Simulation summary

With r2SCAN, we obtain for Fe$_2$MnGa (space group #129) a mean atomic volume of 13.3 Å³ per atom.
With r2SCAN, we obtain for the (0001) surface of PbO (space group R-3) a surface energy γ of 0.18 J/m^2.
Calculations on the (010) surface of Ca5LaGe3 (space group Imm2) with r2SCAN yield a surface energy γ of 0.73 J/m^2.
With r2SCAN, we obtain for Na$_{15}$Ag(CN$_2$)$_8$ (space group #8) a mean atomic volume of 12.8 Å³ per atom.
Calculations on KPt$_4$ (space group #166) with r2SCAN yield a mean atomic volume of 18.8 Å³ per atom.
With HSE06, we obtain for TbErBr$_3$ (space group #55) (remark: 4f levels left out) a theoretical direct gap E$_g$^dir of 1.29 eV.
With r2SCAN, against HSE06's band edges, we obtain for P on S's site in Ca3PbS4 (space group C2/m) a dopant acceptor level above the VBM of 0.63 eV.
Calculations on Nd$_2$AlN$_3$ (space group #15) with r2SCAN yield a theoretical density of 6.79 g/cc and a decomposition energy (negative if stable) of 47 meV/atom.
Calculations on ordered Sn$_{0.25}$Ge$_{0.75}$As (space group #187) with r2SCAN+rVV10 yield a theoretical density of 5.18 g/cc, a cohesion energy of 3.50 eV atom⁻¹ and a N(E$_F$) of 0.04 per eV per atom.
Calculations on ordered Ta$_5$Te$_{2.5}$Se$_{6.5}$ (space group #36) with r2SCAN+rVV10 yield a magnetization M of 0.08 Bohr magnetons per atom.
Calculations on ZnNi$_{12}$O$_6$(OH)$_8$F$_6$ (space group #12) (face: (2 0 1)) with a learned potential, on slabs that it relaxed and DFT didn't yield a weighted surface energy ⟨γ⟩ from the Wulff construction (slabs optimised with an ML potential, not with DFT) of 0.59 J/m^2, an area fraction of the dominant facet family in the Wulff shape (MLIP-relaxed slabs, no DFT relaxation) of 30 %, a flatness of the Wulff polyhedron based on surface slabs relaxed only with a machine-learned force field of 1.14, an elongation of the Wulff polyhedron based on surface slabs relaxed by a machine-learned force field instead of DFT of 2.05, a sphericity of the equilibrium crystal shape from slabs relaxed with a machine-learning potential rather than DFT of 0.84 and an area fraction of {201} facets in the Wulff shape (MLIP-relaxed slabs, no DFT relaxation) of 15 %.
With r2SCAN, we obtain for the LaTa$_3$N$_6$ (001) surface (space group #11) (remark: may be polar) a surface energy γ of 1.07 J/m^2.
With r2SCAN, we obtain for GdRu$_2$Si$_2$ (space group #139) an area-weighted mean surface energy from the Wulff construction of 1.95 J/m^2, a percentage of total facet area from the dominant form in the equilibrium morphology of 42 %, a flatness of the minimum-surface-energy crystal shape of 1.5, a crystal elongation from the Wulff construction of 1, a Wulff shape sphericity Ψ of 0.93 and a formation energy of a 5 nm nanoparticle of -0.679 eV atom⁻¹.
With HSE06, as a correction to r2SCAN+rVV10, we obtain for the (0001) surface of K2TeO3 (space group P-3) (against: Si) (remark: about 0.6 eV more on a face of like energy) an ionisation potential at the HSE06 level of 4.65 eV and an EA (HSE06) of -0.09 eV.
Calculations on Zr26Ni27Sn26Sb (space group F-43m) with r2SCAN yield an elastic shear modulus of 75 GPa and a Young's modulus (Y) of 189 GPa.
Calculations on V$_3$ReC$_3$ (space group #217) with r2SCAN yield a theoretical density of 8.95 g/cc, a decomposition energy (negative if stable) of 78 meV/atom, a cohesion energy of 6.80 eV atom⁻¹ and a N(E$_F$) of 0.53 per eV per atom.
With HSE06, we obtain for K$_2$CN$_2$ (space group #12) a theoretical bandgap energy of 4.61 eV.
Calculations on helium at an interstitial site in Ti$_2$C (space group #164) with r2SCAN yield a binding energy of a single interstitial He atom of -1.91 eV, a partial atomic volume of a single added He atom of 4.4 Å^3 and a Δμ$_{tot}$ of the cell upon incorporation of a single He atom of 2.53 μB.
With r2SCAN+rVV10, we obtain for TaNbO$_2$NF$_3$ (space group #62) a heat of formation of -2.87 eV atom⁻¹.
With r2SCAN, we obtain for Mn$_3$Fe$_2$GeSi$_2$ (space group #63) an elastic shear modulus of 73 GPa and a Young's modulus (Y) of 185 GPa.
Calculations on beta-Li$_3$N with HSE06 yield a magnetization M of 0.00 Bohr magnetons per atom.
With r2SCAN+rVV10, we obtain for Mg$_2$CoN$_2$ (space group #67) a heat of formation of -0.63 eV atom⁻¹.
With r2SCAN, we obtain for Ga7RhTi8O28 (space group P1) a mean atomic volume of 12.3 Å³ per atom.
Calculations on trigonal Cd₃TeSeS(11-20) surface (space group P3m1) with r2SCAN+rVV10 yield a surface energy γ of 0.40 J/m^2.